With r2SCAN shifted to the HSE06 gap, we obtain for Cs2Pa(BO3)2 (space group R-3m, rhombohedral) a n_∞ of 1.73, a high-frequency relative permittivity of 2.98, a n(589 nm) of 1.75, a zero-frequency electronic birefringence Δn(0) of 0.069, a birefringence at 589 nm of 0.071 and an Abbe coefficient of 41.